{"compound": "CuPdSr2As2", "space_group": "#187", "system": "Pd_Cu^×, 24-atom simulation cell, with respect to the elemental phases", "method": "DFT-HSE06", "remark": "doubtful: it includes the strain energy of another functional's geometry", "defect formation energy [eV]": -0.32}
{"compound": "BiInO2", "space_group": "#166", "method": "DFT-r2SCAN", "lattice constant a [Å]": 3.348, "lattice constant c [Å]": 20.70, "density [g/cm³]": 8.818, "mean distance to the nearest neighbour [Å]": 2.252, "mean distance from Bi to its 2 nearest neighbours [Å]": 2.379}
{"compound": "In5Cu", "space_group": "#140", "system": "(100) facet, 3.5 Å thin film", "method": "DFT-PBEsol", "work function [eV]": 4.07}
{"compound": "Ga5N2As2Sb", "space_group": "R3m", "system": "Ge substituting for As (site 1 of 2), 1 in 8", "method": "DFT-r2SCAN", "remark": "doubtful: the moment doesn't fit the electron count, so bands are partly filled on this k-mesh", "net spin moment of the cell [μB]": 0.539, "largest spin moment on one atom [μB]": 0.079}
{"compound": "Bi6Sb6O6AsS11", "space_group": "#35", "method": "r²SCAN+D3(BJ)", "remark": "doubtful", "largest spin moment on one atom [μB]": 0.047}
{"compound": "Al3IrMg2", "space_group": "#194", "system": "Al_Mg^×, periodic cell with 36 atoms", "method": "DFT-r2SCAN", "mean outward shift of the defect site's first shell of neighbours [Å]": -0.028, "largest shift of a host atom [Å]": 0.125}
{"compound": "Hg3CdTe4", "space_group": "#31", "system": "I_Te (site 2 of 3), 1 out of 16", "method": "DFT-PBEsol", "theoretical gap between filled and empty levels [eV]": 0.000}
{"compound": "SnTa2O6", "space_group": "#12", "method": "DFT-PBEsol", "theoretical smallest direct gap [eV]": 2.614}